Crystal; Symmetry; Functional; net spin moment [μ_B/atom]
CaB2C2; I4/mcm, tetragonal; HSE06; 0.00
OsZn15O16; P1, triclinic; r2SCAN; 0.12
NiZr2As; P2_1/m, monoclinic; r2SCAN; 0.00
laihunite (Fe3Si2O8); -; r²SCAN+U; 0.00
AlRbH2; Cmcm, orthorhombic; r²SCAN+rVV10; 0.00
GaFeU; Amm2, orthorhombic; r2SCAN; 0.32
TiV2C3; C2/m; r2SCAN; 0.00
Zr2Sr3O7; I4/mmm, tetragonal; r²SCAN+rVV10; 0.00
WLuO4; P2/c, monoclinic; r²SCANh; 0.00
Ga2CaSe4; Fddd, orthorhombic; HSE06; 0.00
Fe3Pt4Ga; Pmmm; r2SCAN; 1.35
Ti2Ni3Ir3; Pmmm; r2SCAN; 0.11